DFT results

Q: What does DFT (r2SCAN) give for the (001) face of BaPd5Si2 (Immm)?
A: The work function is 2.57 eV.